First-principles data

When C49 ZrSi2 is calculated with PET-OMAD-S (machine-learned potential), the bulk modulus K is 126 GPa.